{"compound": "In3PtK3O8", "space_group": "R-3m, #166", "method": "r2SCAN", "quadrupole coupling size (In) [MHz]": 187, "highest NQR line (In) [MHz]": 31.2}
{"compound": "RuCaAs2", "space_group": "P4/nmm, #129", "method": "r2SCAN", "quadrupole coupling size (Ru) [MHz]": 54.6, "highest NQR line (Ru) [MHz]": 16.4}
{"compound": "IrRuTi2", "space_group": "P4/mmm, #123", "method": "r2SCAN", "quadrupole coupling size (Ru) [MHz]": 23.4, "highest NQR line (Ru) [MHz]": 7.01}
{"compound": "GaBiCa2O6", "space_group": "P2_1/c, #14", "method": "r2SCAN", "quadrupole coupling size (Bi) [MHz]": 49.0, "highest NQR line (Bi) [MHz]": 7.65, "field gradient Vzz (Ga) [×10²¹ V/m²]": -0.69, "field gradient's asymmetry (Ga)": 0.62, "quadrupole coupling size (Ga) [MHz]": 2.83, "highest NQR line (Ga) [MHz]": 1.51}